Computed values

Calculations on the Li–S complex ($\mathrm{Li_{Al}}$–$\mathrm{S_{N}}$) in wurtzite AlN (#186) (charge +2, spin 3/2, about C3v symmetry, nucleus: Al with 3 N at 1.85 to 1.86 Å and 1 S at 2.27 Å, 3.21 Å from the atom with the most spin, mean of 3 alike) with r2SCAN on HSE06 geometries (remark: the ground state is unsure) yield a quadrupole coupling constant C$_{Q}$(²⁷Al) of 12.7 MHz and an atomic spin population (Voronoi partitioning) of 0.010 electrons.